Calculated properties

When the band of the skeletal bend at Zr bonded to seven O (mixed with the skeletal bend at Mo bonded to Cl and four O; 3 modes per cell) at the reacting site after the step O-H* + MoO2Cl2 → O-MoO2Cl* + HCl on hydroxylated m-ZrO₂(-111) (4.5 μ-OH per nm²) (cell area 1.3 nm²) is calculated with rev-vdW-DF2 (remark: not checked against measurements; the product may have lower forms; less sure, as it couples to atoms that were held), the integrated IR absorption intensity per cell, polarised along the surface normal is 19 km/mol.
When the band of the bend of OH bonded to Si (mixed with the Si-O stretch of OH bonded to Si; the lower in wavenumber of 2 such; one mode per cell) on dried amorphous SiO₂ surface exposing strained silicon atoms and bearing 1.4 free OH groups per square nanometer (cell area 1.5 nm²) is calculated with r2SCAN+rVV10 (remark: not checked against measurements; one small patch, and a learned potential made the glass), the integrated IR absorption intensity per cell, polarised along the surface normal is 12 km/mol.
When the band of the C-H stretch of CH bonded to two C and Ru (5 modes per cell) at the reacting site after the step Si-H* + RuCp2 → Si-Ru(C5H5)* + CpH on H-terminated Si(100)-(2×1) (one H per dimer atom) (cell area 1.2 nm²) is calculated with rev-vdW-DF2 (remark: not checked against measurements; the product may have lower forms), the integrated IR absorption intensity per cell, polarised along the surface normal is 0.3 km/mol.
When the band of the bend of OH bonded to two Hf (the lower in wavenumber of 2 such; one mode per cell) at the reacting site after the step O-H* + O-HfCl3* → (O)2HfCl2* + HCl (earlier: HfCl4 binds at O-H and loses Cl as HCl) on HfO₂(-111) (monoclinic, hydroxylated, terminal OH 2.3/nm², bridging OH 2.3/nm²) (cell area 1.3 nm²) is calculated with rev-vdW-DF2 (remark: not checked against measurements; the product may have lower forms), the integrated IR absorption intensity per cell, polarised along the surface normal is 18 km/mol.
We ran rev-vdW-DF2 on the band of the rock of CH3 bonded to N (mixed with the antisymmetric deformation of CH3 bonded to N; the highest in wavenumber of 4 such; 4 modes per cell) at the reacting site after the step Hf(NMe2)4 → Hf(NMe2)3* + NMe2* on bare Ru(0001) (1.0 nm² cell) (remark: not checked against measurements; the product may have lower forms) and found that its integrated IR absorption intensity per cell, polarised along the surface normal is 9.2 km/mol.
When the band of the symmetric O-H stretch of hydrogen-bonded OH2 bonded to Zn (4 modes per cell) on hydroxylated w-ZnO(10-10) with terminal OH, bridging OH and H₂O coverages of 3.0, 3.0 and 3.0 nm⁻² respectively (cell area 1.3 nm²) is calculated with r2SCAN+rVV10 (remark: not checked against measurements), the integrated IR absorption intensity per cell, polarised along the surface normal is 69 km/mol.
When the band of the bend of NH bonded to C and two Cu (the 2nd highest in wavenumber of 4 such; one mode per cell) at the reacting site after the step aniline → NHPh* + H* (aniline dissociates at a bond to H) on bare Cu(111) (0.9 nm² cell) is calculated with rev-vdW-DF2 (remark: not checked against measurements; the product may have lower forms), the integrated IR absorption intensity per cell, polarised along the surface normal is 6.4 km/mol.
When the band of the rock of NH2 bonded to Al (mixed with the wag of NH2 bonded to Al; rock of NH3 bonded to Al; the highest in wavenumber of 3 such; 5 modes per cell) on AlN(0001) with Al on-top site coverages θ(NH₂) = 0.75 and θ(NH₃) = 0.25 (cell area 1.0 nm²) is calculated with GGA-PBEsol (remark: not checked against measurements; the slab has an unscreened polarization field; rough, from few k-points), the IIR per cell (in-plane, x + y) is 520 km/mol.
When the band of the wag of NH2 bonded to two Si (one mode per cell) at the reacting site after the step N-MoF5* + N2H4 → N-MoF4(NHNH2)* + HF (earlier: MoF6 binds at N-H and loses F as HF; one surface proton had also moved) on β-Si₃N₄(0001) with 6.0 NH₂/nm² and 6.0 NH/nm² (cell area 1.5 nm²) is calculated with GGA-PBEsol (remark: not checked against measurements; the product may have lower forms), the integrated IR absorption intensity per cell, polarised along the surface normal is 11 km/mol.
We ran GGA-PBEsol on the band of the bend of OH bonded to two Al and Hf (the higher in wavenumber of 2 such; 2 modes per cell) at the reacting site after the step O-H* + HfCl4 → O-HfCl3* + HCl on hydroxylated α-Al₂O₃(0001) surface with 15.3 bridging OH groups per nm² (cell area 1.4 nm²) (remark: not checked against measurements; the product may have lower forms; rough, from few k-points) and found that its IIR per cell (in-plane, x + y) is 250 km/mol.
We ran GGA-PBEsol on the band of the symmetric Si-H stretch of SiH3 bonded to Si (2 modes per cell) at the reacting site after the step Si2H6(g) → SiH3* + SiH3* (at the two atoms of one dimer (bare Si and bare Si)) on (2×1)-reconstructed Si₀.₂₅Ge₀.₇₅(001) surface terminated with hydrogen except at the reaction site (cell area 2.5 nm²) (remark: not checked against measurements; the product may have lower forms; rough, from few k-points) and found that its IIR per cell (in-plane, x + y) is 80 km/mol.
When the band of the bend of SiH bonded to two Ge and Si (2 modes per cell) at the reacting site after the step Si-H* + Hf(NMe2)4 → Si-Hf(NMe2)3* + HNMe2 on dimerized 2×1 (100) surface of Si₀.₅Ge₀.₅ with one hydrogen atom chemisorbed on each dimer atom (cell area 1.2 nm²) is calculated with rev-vdW-DF2 (remark: not checked against measurements; one random arrangement of the alloy; the product may have lower forms), the integrated IR absorption intensity per cell, polarised along the surface normal is 0.0 km/mol.
When the band of the antisymmetric Hf-N stretch of N bonded to two C and Hf (mixed with the rock of CH3 bonded to N; one mode per cell) at the reacting site after the step Ge-H* + Hf(NEtMe)4 → Ge-Hf(NEtMe)3* + HNEtMe on H-terminated Ge(100)-(2×1) (one H per dimer atom) (cell area 1.3 nm²) is calculated with r2SCAN+rVV10 (remark: not checked against measurements; this method's intensities are noisy on Si and Ge, and weak ones by twofold or more; the product may have lower forms), the integrated IR absorption intensity per cell, polarised along the surface normal is 0.1 km/mol.
We ran GGA-PBEsol on the band of the bend of OH bonded to two Ga (the 3rd highest in wavenumber of 6 such; 2 modes per cell) on hydroxylated β-Ga₂O₃(010) slab carrying 5.8 bridging and 5.8 terminal OH groups per square nanometer (cell area 1.4 nm²) (remark: not checked against measurements; rough, from few k-points) and found that its IIR per cell (in-plane, x + y) is 350 km/mol.
We ran GGA-PBEsol on the band of the bend of OH bonded to two In (one mode per cell) at the reacting site before the step O-H* + SiMe3(NMe2) → O-SiMe3* + HNMe2 on hydroxyl-bearing (111) face of In₂O₃ (bixbyite structure) with 3.4 OH per nm² in bridging sites (cell area 1.8 nm²) (remark: not checked against measurements; rough, from few k-points) and found that its IIR per cell (in-plane, x + y) is 73 km/mol.